We ran PBE on the (10$\bar{1}$0) surface plane of YSc$_{2}$N$_{3}$ in No. 164 (film thickness 8.5 Å) and found that its work function is 3.61 eV.